Simulation summary

KTaF6 [Fm-3m] by HSE06 hybrid DFT → computed band gap 8.70 eV